crystal, system, method, remark, result
reaction Cu(iPr-amd)* → Cu* + iPr-amd* on Al-terminated θ-CuAl2(001) precovered with 15.9 Al per nm², "1.83 nm² cell, iPr-amd: N,N'-diisopropylacetamidinate", rev-vdW-DF2, "the barrier may be too high, as the path starts above the reactants' lowest state; the saddle has no imaginary mode on a rigid slab", copper-nitrogen distance in the activated complex (bond being broken) 2.49 Å; ZPVE correction to the forward barrier height -0.04 eV
reaction Cu(iPr-amd)* → Cu* + iPr-amd* on Cu(111), "iPr-amd: N,N'-diisopropylacetamidinate", rev-vdW-DF2, -, "copper-nitrogen distance in the activated complex (bond being broken) 3.59 Å; absolute value of the transition-state imaginary frequency, frozen slab 41 cm^-1; net Bader charge of the adsorbate at the transition state -0.46 e; ZPVE correction to the forward barrier height -0.02 eV"